First-principles data

formula	functional	volumetric mass density [g/cm³]	mean nearest-neighbour distance [angstrom]	unit-cell parameter a [angstrom]	avg. NN distance at the Al site (8 neighbors) [angstrom]	experiment
B2 titanium aluminide	PBEsol	3.953	2.733	3.156	2.733	TiAl (P4/mmm): density 3.8 g/cm³